Calculated properties

1. Ga3Al3P2As4 (Pmm2), Ge substituting for Ga (next to 3 As and 1 P), 1 in 6: PET-OMat-S (machine-learned potential) ΔE$_{sub}$ 1.09 eV
2. alpha-GaAgO$_2$ (R$\bar{3}$m), Ag-site Li (Li$_{\mathrm{Ag}}$), 1 of 7 replaced: SCAN+rVV10 (remark: doubtful: it includes the strain energy of another functional's geometry) ΔE$_{sub}$ -2.06 eV
3. ZnPtSr (Pnma), Pt-site Pd (Pd$_{\mathrm{Pt}}$), 1 of 8 replaced: BEEF-vdW (remark: doubtful: it includes the strain energy of another functional's geometry) ΔE$_{sub}$ 0.44 eV
4. Co$_2$ZrY (P4/mmm), Zr-site W (W$_{\mathrm{Zr}}$), 1 of 8 replaced: MACE-MPA-0 (machine-learned potential) ΔE$_{sub}$ 1.45 eV
5. Al$_4$PAsSb$_2$ (P3m1), Al-site In (In$_{\mathrm{Al}}$) (next to 1 As and 3 Sb), 1 of 36 replaced: r2SCAN meta-GGA ΔE$_{sub}$ 0.50 eV
6. WMg$_3$N$_4$ (Pmn2$_1$), W-site vanadium, 1 of 4 replaced: PET-OMat-S (machine-learned potential) ΔE$_{sub}$ 0.84 eV
7. tetragonal Al2 Co1 Cu1 Rh2 Ti2 (P-4m2, no. 115), Ir substitutional on Co, sublattice concentration 1/4: MACE-MPA-0 (machine-learned potential) ΔE$_{sub}$ -0.84 eV
8. Ti2MnIn (P4/mmm), Hg substituting for In, 1 in 8: MACE-MPA-0 (machine-learned potential) (remark: doubtful: it relaxed to a cell whose proportions differ from the given one's by over 8%) ΔE$_{sub}$ 0.17 eV
9. Zn$_4$Hg$_2$STe$_5$ (P1), Zn-site In (In$_{\mathrm{Zn}}$) (site 4 of 4), 1 of 12 replaced: r2SCAN meta-GGA ΔE$_{sub}$ 0.90 eV
10. CdY$_2$Se$_4$ (I4$_1$/amd), Se-site P (P$_{\mathrm{Se}}$), 1 of 16 replaced: r2SCAN meta-GGA (remark: doubtful: it includes the strain energy of another functional's geometry) ΔE$_{sub}$ 2.84 eV
11. Al$_2$CS (P$\bar{4}$m2), Al-site Sn (Sn$_{\mathrm{Al}}$), 1 of 16 replaced: r2SCAN meta-GGA (remark: doubtful) ΔE$_{sub}$ 2.56 eV
12. MoFeIr6 (P4/mmm), Nb substituting for Mo, 1 in 4: MS1 (remark: not the ground state; doubtful: it includes the strain energy of another functional's geometry) ΔE$_{sub}$ -1.12 eV
13. AlPd$_2$La$_5$ (Fmmm), Al-site In (In$_{\mathrm{Al}}$), 1 of 4 replaced: DFT (PBEsol) ΔE$_{sub}$ -0.46 eV
14. InCu$_4$Sb (F$\bar{4}$3m), Sb-site Cd (Cd$_{\mathrm{Sb}}$), 1 of 4 replaced: HSE06 hybrid DFT (remark: doubtful: it includes the strain energy of another functional's geometry) ΔE$_{sub}$ -0.86 eV
15. Rh$_2$HgPdO$_6$ (Cmmm), O-site N (N$_{\mathrm{O}}$) (2-fold site), 1 of 18 replaced: HSE06 hybrid DFT ΔE$_{sub}$ 2.57 eV
16. PtSnHfS$_6$ (P3m1), Sn-site Pb (Pb$_{\mathrm{Sn}}$), 1 of 4 replaced: PET-OMAD-S+D3(BJ) (machine-learned potential) (remark: doubtful: it relaxed to a cell whose proportions differ from the given one's by over 8%) ΔE$_{sub}$ 1.46 eV
17. Sn$_4$MoNb (I4/mcm), Sn-site Sb (Sb$_{\mathrm{Sn}}$), 1 of 16 replaced: SevenNet-l3i5 (machine-learned potential) ΔE$_{sub}$ -0.04 eV
18. AgY$_2$Mg (Fm$\bar{3}$m), Ag-site Cu (Cu$_{\mathrm{Ag}}$), 1 of 8 replaced: HSE06 hybrid DFT ΔE$_{sub}$ 0.40 eV
19. Bi$_2$Si$_3$O$_9$ (P6$_3$/m), Bi-site Rh (Rh$_{\mathrm{Bi}}$), 1 of 4 replaced: AM05 (remark: doubtful: it includes the strain energy of another functional's geometry) ΔE$_{sub}$ 4.18 eV
20. RuN2 (Pnnm), Br substituting for N, 1 in 16: r2SCAN+SOC (remark: doubtful: it includes the strain energy of another functional's geometry) ΔE$_{sub}$ 2.71 eV
21. SnGe$_5$ (P1), Sn-site Si (Si$_{\mathrm{Sn}}$) (site 2 of 2), 1 of 6 replaced: DFT (PBEsol) ΔE$_{sub}$ -0.07 eV
22. GeSb4S7 (P21/m), Cl substituting for S (site 6 of 7), 1 in 28: MACE-MPA-0 (machine-learned potential) (remark: doubtful: it includes the strain energy of another functional's geometry) ΔE$_{sub}$ -0.57 eV
23. Ga$_2$SnO$_4$ (Ama2), O-site Cl (Cl$_{\mathrm{O}}$) (site 1 of 3), 1 of 24 replaced: WC (remark: doubtful: it includes the strain energy of another functional's geometry) ΔE$_{sub}$ 3.15 eV
24. enargite-type Cu$_3$SbS$_4$, Sb-site Ru (Ru$_{\mathrm{Sb}}$), 1 of 4 replaced: DFT-LDA (remark: doubtful: it includes the strain energy of another functional's geometry) ΔE$_{sub}$ -0.05 eV